Computed values

According to DFT (r2SCAN), the (1 0 0) facet of Ba2Ir3O8 in C2/m has a r²SCAN ΔE_ads(H) of -0.38 eV, a ΔE_CH3* (r2SCAN) of 1.12 eV and a difference in adsorption energy (H minus CH3) at the r2SCAN level of -1.50 eV.
At the DFT (r2SCAN) level, the (0 1 0) facet of Cu2CdSiSe3S in Cm shows a surface energy σ of 0.54 J m-2.
At the DFT (r2SCAN) level, the (1 0 1) facet of Ba5Sb2O2 in P4/mmm shows a surface energy σ of 0.49 J m-2.
At the DFT (r2SCAN) level, the (0001) facet of BaAl2O(BO3)2 in R32 (remark: may be polar) shows a surface energy σ of 2.22 J m-2.
At the DFT (r2SCAN) level, the (0 0 1) facet of Zr5BN4 in I4/m (remark: on (001), with the saddle 0.07 eV below the gas) shows a r2SCAN NH3(g) dissociative chemisorption barrier of 0.00 eV.
At the DFT (r2SCAN) level, PrCoSbH in P4/nmm (remark: another defect is cheaper) shows a formation energy of the most stable exchange antisite pair of 3.49 eV.
At the DFT (r2SCAN) level, the (1 0 0) facet of CeIrGe in Pnma shows a surface energy σ of 1.26 J m-2.
According to HSE06, as a correction to r2SCAN+rVV10, the (1 0 1) facet of CuGaTeS in I2_12_12_1 (remark: from the mean of two faces 0.4 eV apart) has an ionisation potential at the HSE06 level of 5.47 eV and an EA (HSE06, most stable surface) of 4.12 eV.